First-principles data

cubic ordered FeSi$_{0.75}$Ge$_{0.25}$ (space group Im$\bar{3}$m, #229) by DFT-HSE06 (remark: doubtful: it includes the strain energy of another functional's geometry) => energy of formation 0.20 eV/atom
Mg2Pt9Ga (space group P4/mmm), neutral Pt vacancy (site 4 of 4), 24-atom cell, from the pure elements by DFT-PBEsol => defect formation energy 1.40 eV
tetragonal V$_3$Mo$_2$Ru (space group P4/mmm, #123), (110)-oriented surface, 8.5 Å film by DFT-PBEsol => work function 4.72 eV
HfPt2S3Se3 (space group P3m1), Br substituting for S (site 1 of 3), 1 in 12 by rVV10 => substitution energy 0.77 eV
monoclinic BiSbTe$_2$O$_7$ (space group C2, #5) by DFT-HSE06 => theoretical band gap 3.68 eV
orthorhombic Hf$_3$CuC (space group Cmcm, #63) by DFT-r2SCAN => density of states within about 0.2 eV of the Fermi level 0.410 states/eV per atom
NbFeIrAl (space group F-43m), (110) surface, 8.6 Å film by DFT-HSE06 (remark: doubtful: it includes the strain energy of another functional's geometry) => surface energy 1.69 J/m2
orthorhombic FrCuO (space group Cmcm, #63), F dopant on an O site (FO), 25% F by DFT-PBEsol => theoretical widest gap near the Fermi level 0.590 eV, theoretical gap between filled and empty levels 0.000 eV